DFT results

single adatom of Ti at a step of type A (square microfacet) on Os(0001) by RPBE → energy at the lower step edge relative to the terrace -1.115 eV
single adatom of Bi at a step of type A (square microfacet) on Al(111) by r²SCAN+rVV10 → energy at the lower step edge relative to the terrace -0.383 eV
single aluminum adatom at the B-type step edge, with its triangular microfacet, on hafnium (0001) by r²SCAN+rVV10 (remark: the slab's magnetism may be an artefact) → energy at the lower step edge relative to the terrace -0.813 eV